{"formula": "gold (Au)", "sg": "#225", "case": "substitutional molybdenum impurity", "xc": "RPBE", "local magnetic moment of the Mo defect atom, positive when parallel to the cell's total moment [μB]": 2.21}